crystal & symmetry & functional & result & measured \\
\hline
silver magnesium indium selenide AgMg$_{2}$InSe$_{4}$ & Cm, no. 8 & r2SCAN+rVV10 & density ρ 4.56 g/cm3; formation energy with respect to competing phases 36 meV atom⁻¹; E$_{coh}$ 3.48 eV atom⁻¹ & - \\
Ta4NbGe3 & I4/mcm & r2SCAN & density ρ 12.97 g/cm3; formation energy with respect to competing phases 3 meV atom⁻¹; E$_{coh}$ 6.68 eV atom⁻¹; DOS(E$_{F}$) 0.39 per eV per atom & - \\
Ge3 S1 Th4 & R-3m, no. 166 & r2SCAN+rVV10 & density ρ 9.08 g/cm3; formation energy with respect to competing phases 25 meV atom⁻¹; E$_{coh}$ 6.26 eV atom⁻¹; DOS(E$_{F}$) 0.42 per eV per atom & - \\
Y3Al2 & P42/mnm & r2SCAN & density ρ 4.09 g/cm3; formation energy with respect to competing phases -4 meV atom⁻¹; E$_{coh}$ 4.31 eV atom⁻¹; DOS(E$_{F}$) 0.67 per eV per atom & Y3Al2 (phase not stated): density 4.101 g/cm³ (X-ray density) \\
G-phase Nb$_{6}$Co$_{16}$Ge$_{7}$ & - & r2SCAN & density ρ 9.09 g/cm3; formation energy with respect to competing phases 111 meV atom⁻¹; E$_{coh}$ 5.09 eV atom⁻¹; DOS(E$_{F}$) 0.44 per eV per atom & - \\
Ba5 Nb2 O11 & C2/c, no. 15 & r2SCAN+rVV10 & density ρ 6.07 g/cm3; formation energy with respect to competing phases -8 meV atom⁻¹; E$_{coh}$ 6.15 eV atom⁻¹ & - \\
BaCa2(AsO4)2 & R-3 & r2SCAN & density ρ 4.68 g/cm3; formation energy with respect to competing phases 19 meV atom⁻¹; E$_{coh}$ 5.15 eV atom⁻¹ & - \\
RbPrTe4 & P4/nbm & r2SCAN+rVV10 & density ρ 5.54 g/cm3; formation energy with respect to competing phases 2 meV atom⁻¹ & - \\